crystal & system & theory & remark & relative total energy (P4mm phase taken as zero) [meV per atom] \\
\hline
cubic lead titanate & started as Pmmm & revPBE & doubtful: it includes the strain energy of another functional's geometry & 36.96 \\